* Sr2SnSb4 (space group P-4m2): r2SCAN+rVV10 volume per atom 32 Å³/atom
* NaZn2BO4 (space group I-42m): DFT-r2SCAN formation enthalpy -2.0 eV atom⁻¹
* ZnSn2As3 (space group Cc): r2SCAN+rVV10 calculated band gap 0.0 eV
* LiBi3O4At2 (space group Amm2): DFT-r2SCAN distance to the convex hull 0.0 meV atom⁻¹, density 8.50 g/cc, formation enthalpy with spin-orbit coupling -1.073 eV atom⁻¹